Computed values

lithium cobalt oxide (LiCoO2) (No. 122) / r2SCAN meta-GGA / magnetization M: 0.0 μ_B/atom
Li$_{5}$V$_{3}$O$_{8}$ (C2) / r²SCAN+U / cell volume per atom: 9 Å³/atom
Li$_{2}$MoTcO$_{6}$ (R3) / r2SCAN meta-GGA / formation enthalpy: -2.1 eV/atom
TiNi$_{5}$ (P6/mmm) / DFT (PBE) / cell volume per atom: 12 Å³/atom